Calculated properties

PBEsol gives the band of the antisymmetric C-H stretch of CH3 bonded to Si (2 modes per cell) at the reacting site after the step SiHMe3 → SiMe3* + H* on Mo(110) with no preadsorbed species (1.1 nm² cell) (remark: not checked against measurements; the product may have lower forms) an infrared intensity per cell for polarization perpendicular to the surface of 1.7 km/mol.

B3LYP-D4/C-PCM predicts that the Sc–O cleavage reaction Sc(OH)₂(H₂O)–OSi(OH)₃ + HF + H₃O⁺ in water (scandium silicate cluster model) (3 further explicit waters, etchant at 1 mol/L, its parts already together, a path on which the metal first binds the new group) (remark: this method missed its lab check; the metal has fewer neighbors than in many solids, so may react far more easily than its film; the metal may hold too few waters; ωB97M-V's barriers on metals are below measured ones; forms with a further bridge, which can be much lower, were left out) has a rise in G at 25 °C evaluated between the same two points as the ωB97M-V barrier of 57.2 kJ/mol.

r2SCAN+rVV10 predicts that ClF3 adsorbed on bare Cu2O(111) (coverage 0.81 per nm², reacted: split into Cl (on Cu) and 3 × F (on Cu), 3 Cl-F bonds opened) (remark: the gap nearly closes, so it's sensitive to the cell and method; distant slab atoms move, so it may depend on the cell's size; the surface is metastable, as it has a lower form) has a q_Bader(adsorbate), summed over its original atoms of -2.65 e, a ΔE_vac on adsorption of 1.07 eV and an adsorbate spin magnetic moment from Hirshfeld partitioning (absolute value) of 0.03 μB.

CCSD(T)//ωB97X-D3(BJ) gives the gas-phase dissociative ionization e⁻ + AlCl2(SMe) → AlCl2 + SMe⁺ (rearranged) + 2 e⁻ (remark: not checked against measurements) a thermochemical threshold Eth(0 K) of 11.69 eV.